Computed values

Compound & System & Theory & Remark & Result \\
\hline
oxygen vacancy, amorphous InGaZnO4, 270 K/ps cooling & mean over samples & DD-PBE0 + transition-state theory with r²SCAN prefactors & a learned potential made the glass; not checked against measurements & log10(D [cm²/s]) (q = +2, T = 100 °C) -21.1; log10(D [cm²/s]) (q = +2, T = 200 °C) -16.9; log10(D [cm²/s]) (q = +2, T = 300 °C) -14.1; log10(D [cm²/s]) (q = +2, T = 400 °C) -12.2 \\
interstitial H in amorphous Ga-Zn oxide (Ga:Zn = 1:5) & mean over samples & HISS + transition-state theory with r²SCAN prefactors & a learned potential made the glass; the activation energy is too high, to judge by measurements & base-10 logarithm of the defect diffusivity in cm²/s at 100 °C, Fermi energy at the conduction band edge, with trapping at charge -1 -19.5; base-10 logarithm of the defect diffusivity in cm²/s at 200 °C, Fermi energy at the conduction band edge, with trapping at charge -1 -15.6; base-10 logarithm of the defect diffusivity in cm²/s at 300 °C, Fermi energy at the conduction band edge, with trapping at charge -1 -13.1; base-10 logarithm of the defect diffusivity in cm²/s at 400 °C, Fermi energy at the conduction band edge, with trapping at charge -1 -11.3 \\
H interstitial in amorphous In-Zn-O (In:Zn = 1:3) & 153-atom sample no. 6 & r²SCAN + transition-state theory & a learned potential made the glass; the activation energy is too high, to judge by measurements & log10(D [cm²/s]) (q = +1, T = 100 °C) -22.3; log10(D [cm²/s]) (q = +1, T = 200 °C) -17.9; log10(D [cm²/s]) (q = +1, T = 300 °C) -15.0; log10(D [cm²/s]) (q = +1, T = 400 °C) -12.9 \\
H interstitial in amorphous In-Ga-O (In:Ga = 2:1) & 180-atom sample no. 3 & HSE06 + transition-state theory with r²SCAN prefactors & a learned potential made the glass; the activation energy is too high, to judge by measurements & log10(D [cm²/s]) (q = +1, T = 100 °C) -20.6; log10(D [cm²/s]) (q = +1, T = 200 °C) -16.5; log10(D [cm²/s]) (q = +1, T = 300 °C) -13.8; log10(D [cm²/s]) (q = +1, T = 400 °C) -11.8 \\
H_i in a-In-Ga-Zn-O (In:Ga:Zn = 3:1:2) & mean over samples & HISS + transition-state theory with r²SCAN prefactors & a learned potential made the glass; the activation energy is too high, to judge by measurements & base-10 logarithm of the defect diffusivity in cm²/s at 100 °C, Fermi energy at the conduction band edge, with trapping at charge -1 -18.4; base-10 logarithm of the defect diffusivity in cm²/s at 200 °C, Fermi energy at the conduction band edge, with trapping at charge -1 -14.8; base-10 logarithm of the defect diffusivity in cm²/s at 300 °C, Fermi energy at the conduction band edge, with trapping at charge -1 -12.5; base-10 logarithm of the defect diffusivity in cm²/s at 400 °C, Fermi energy at the conduction band edge, with trapping at charge -1 -10.8 \\
H interstitial in amorphous Ga2O3 & 180-atom sample no. 6 & DD-PBE0 + transition-state theory with r²SCAN prefactors & a learned potential made the glass; the activation energy is too high, to judge by measurements & log10(D [cm²/s]) (q = +1, T = 100 °C) -24.2; log10(D [cm²/s]) (q = +1, T = 200 °C) -19.4; log10(D [cm²/s]) (q = +1, T = 300 °C) -16.3; log10(D [cm²/s]) (q = +1, T = 400 °C) -14.2 \\
interstitial H in amorphous In-Ga oxide (In:Ga = 1:2) & 180-atom sample no. 1 & HISS + transition-state theory with r²SCAN prefactors & a learned potential made the glass; the activation energy is too high, to judge by measurements & base-10 logarithm of the defect diffusivity in cm²/s at 100 °C, Fermi energy at the conduction band edge, with trapping at charge -1 -22.8; base-10 logarithm of the defect diffusivity in cm²/s at 200 °C, Fermi energy at the conduction band edge, with trapping at charge -1 -18.2; base-10 logarithm of the defect diffusivity in cm²/s at 300 °C, Fermi energy at the conduction band edge, with trapping at charge -1 -15.2; base-10 logarithm of the defect diffusivity in cm²/s at 400 °C, Fermi energy at the conduction band edge, with trapping at charge -1 -13.1 \\
H_i in a-In-Ga-Zn-O (In:Ga:Zn = 5:1:3) & 168-atom sample no. 4 & HISS + transition-state theory with r²SCAN prefactors & a learned potential made the glass; the activation energy is too high, to judge by measurements & log10(D [cm²/s]) (q = +1, T = 100 °C) -20.8; log10(D [cm²/s]) (q = +1, T = 200 °C) -16.8; log10(D [cm²/s]) (q = +1, T = 300 °C) -14.3; log10(D [cm²/s]) (q = +1, T = 400 °C) -12.4 \\
an O vacancy in amorphous In-Ga-Zn oxide (In:Ga:Zn = 2:1:1) & 171-atom sample no. 1 & HSE06 (relaxed in HSE06) + transition-state theory with r²SCAN prefactors & a learned potential made the glass; not checked against measurements; corrected for the glass's own relaxation & log10(D [cm²/s]) (q = +2, T = 100 °C) -19.9; log10(D [cm²/s]) (q = +2, T = 200 °C) -15.8; log10(D [cm²/s]) (q = +2, T = 300 °C) -13.1; log10(D [cm²/s]) (q = +2, T = 400 °C) -11.3 \\
oxygen vacancy in amorphous In–Ga–Zn–O (In:Ga:Zn = 1:3:2) & 168-atom sample no. 8 & HSE06 (relaxed in HSE06) + transition-state theory with r²SCAN prefactors & a learned potential made the glass; not checked against measurements & base-10 logarithm of the defect diffusivity in cm²/s at 100 °C, Fermi energy at the conduction band edge, with trapping at charge 0 -22.2; base-10 logarithm of the defect diffusivity in cm²/s at 200 °C, Fermi energy at the conduction band edge, with trapping at charge 0 -17.7; base-10 logarithm of the defect diffusivity in cm²/s at 300 °C, Fermi energy at the conduction band edge, with trapping at charge 0 -14.9; base-10 logarithm of the defect diffusivity in cm²/s at 400 °C, Fermi energy at the conduction band edge, with trapping at charge 0 -12.9 \\
H interstitial in amorphous Ga-Zn-O (Ga:Zn = 1:2) & 156-atom sample no. 4 & r²SCAN + transition-state theory & a learned potential made the glass; the activation energy is too high, to judge by measurements & base-10 logarithm of the defect diffusivity in cm²/s at 100 °C, Fermi energy at the conduction band edge, with trapping at charge -1 -18.2; base-10 logarithm of the defect diffusivity in cm²/s at 200 °C, Fermi energy at the conduction band edge, with trapping at charge -1 -14.6; base-10 logarithm of the defect diffusivity in cm²/s at 300 °C, Fermi energy at the conduction band edge, with trapping at charge -1 -12.3; base-10 logarithm of the defect diffusivity in cm²/s at 400 °C, Fermi energy at the conduction band edge, with trapping at charge -1 -10.6 \\
an O vacancy in amorphous Ga-Zn oxide (Ga:Zn = 1:1) & 162-atom sample no. 1 & DD-PBE0 + transition-state theory with r²SCAN prefactors & a learned potential made the glass; not checked against measurements & base-10 logarithm of the defect diffusivity in cm²/s at 100 °C, Fermi energy at the conduction band edge, with trapping at charge 0 -41.1; base-10 logarithm of the defect diffusivity in cm²/s at 200 °C, Fermi energy at the conduction band edge, with trapping at charge 0 -32.7; base-10 logarithm of the defect diffusivity in cm²/s at 300 °C, Fermi energy at the conduction band edge, with trapping at charge 0 -27.1; base-10 logarithm of the defect diffusivity in cm²/s at 400 °C, Fermi energy at the conduction band edge, with trapping at charge 0 -23.1 \\